crystal, space group, method, result
SrNp(PO4)2, "Cmce, #64", HSE06, computed minimum direct band gap 3.85 eV
MgZnIn2F6, "Fm-3m, #225", HSE06, computed minimum direct band gap 3.61 eV; computed band gap including spin-orbit coupling 3.59 eV
CaAgFeF6, "P4_2nm, #102", HSE06, computed minimum direct band gap 3.45 eV
Rb3ClF2, "Immm, #71", HSE06, computed minimum direct band gap 6.40 eV; computed band gap including spin-orbit coupling 6.39 eV
Tl2SrNpF8, "Pmmm, #47", HSE06, computed minimum direct band gap 3.46 eV
Bi2SbS4Br, "C2/m, #12", HSE06, computed minimum direct band gap 1.10 eV; computed band gap including spin-orbit coupling 0.26 eV; computed smallest direct gap including spin–orbit coupling (SOC) 0.75 eV
C14H8N2S2, P21/c, HSE06, computed minimum direct band gap 2.87 eV; computed band gap including spin-orbit coupling 2.87 eV
AlVO4, "C222_1, #20", HSE06, computed minimum direct band gap 4.95 eV; computed band gap including spin-orbit coupling 4.94 eV